First-principles data

crystal	case	method	remark	(0/−1) charge transition level below the CBM [eV]	(0/−1) charge transition level above the VBM [eV]
O interstitial in amorphous In-Ga-Zn-O (In:Ga:Zn = 1:3:6)	at a site where it rests at charge 0 as a peroxide ion, with O bonded to Ga at 1.95 Å, Zn at 2.00 Å, Zn at 2.23 Å, and O bonded to In at 2.31 Å, In at 2.36 Å	HSE06 (relaxed in HSE06)	a learned potential made the glass; not checked against measurements, and a related check on crystals missed; one site in one model	0.84	1.78